Simulation summary

Q: What does hybrid DFT (HSE06) give for neutral antisite Cs on the K sublattice (Cs_{K}) in Cl6Cs2KRh (space group #225) (calculated in a cell of 40 atoms)?
A: The calculated largest Eg near the Fermi energy is 3.340 eV and the calculated energy gap between occupied and unoccupied states is 3.340 eV.

Task: estimate the r2SCAN+rVV10 result for langasite-type Ba3Fe3O14Si2Ta (remark: not the ground state).
Answer: calculated largest Eg near the Fermi energy 1.849 eV and calculated energy gap between occupied and unoccupied states 1.849 eV

Task: estimate the mBEEF result for Lu substituting for In in hexagonal InGaO3 (space group P63/mmc) (1 in 6).
Answer: calculated largest Eg near the Fermi energy 2.478 eV and calculated energy gap between occupied and unoccupied states 2.478 eV
As measured, undoped InGaO3 (β-Ga2O3 type, C2/m) has a band gap of 3.3 eV (approximate).

Task: estimate the hybrid DFT (HSE06) result for P substituting for Te (site 4 of 4) in Cd5STe4 (space group Cm) (1 in 12).
Answer: calculated largest Eg near the Fermi energy 1.347 eV and calculated energy gap between occupied and unoccupied states 0.000 eV